a-InGaZnO4 cooled at a rate of 270 × 10¹² K/s, O atom (bonded to 3 In and 1 Zn; 2.46 Å from the defect) at an O vacancy holding one H (charge -1; as H on metal; the missing O was bonded to 1 In, 1 Ga and 2 Zn; nearest metals Zn at 1.7 Å, Zn at 1.8 Å, Ga at 1.8 Å, In at 2.6 Å and Zn at 3.3 Å) by HSE06 on r2SCAN geometries (remark: such values missed their lab check; a learned potential made the glass; it may ionize in a larger cell; metals trap two of the electrons, and in HSE06 such forms are almost never as stable as charge +1; the sign means little, as η is near 1) -> ¹⁷O quadrupole coupling constant (C_Q) -2.70 MHz
amorphous In-Ga-Zn-O (In:Ga:Zn = 2:2:1), Ga atom (neighbours O at 1.83, 1.86, 1.86 and 1.86 Å; nearest metal Zn at 2.87 Å; 2.44 Å from the defect) at interstitial H (charge +1; as a hydroxyl; nearest metals Ga at 2.4 Å, In at 2.5 Å, Zn at 2.8 Å, Ga at 2.9 Å and In at 3.4 Å) by HSE06 ΔSCF on r2SCAN geometries (remark: not checked against measurements; a learned potential made the glass; without the cell's charged background, about 0.2 eV higher per unit of positive charge) -> Ga 2p binding energy relative to the average for gallium in the defect-free film 0.76 eV
layered hexagonal (held flat) AlN with Mg on 16.7% of the cation sites and Ta on 8.33% of the cation sites, clamped to the wurtzite phase's (0001) plane at -3% biaxial strain, one quasi-random Al36Mg8Ta4N48 cell by DFT-LDA (remark: not checked against measurements) -> unit-cell dimension a 3.068 Å, c-axis lattice constant 4.556 Å
cubic Cu [Fm-3m, No. 225], random distribution of P on the Cu sublattice, 12.0 defects per 100 lattice sites by DFT (PBEsol) -> typical spacing from one phosphorus atom to the closest other phosphorus atom 3.01 Å, typical separation of P from its nearest Cu neighbour 2.37 Å, typical spacing from one copper atom to the closest other copper atom 2.49 Å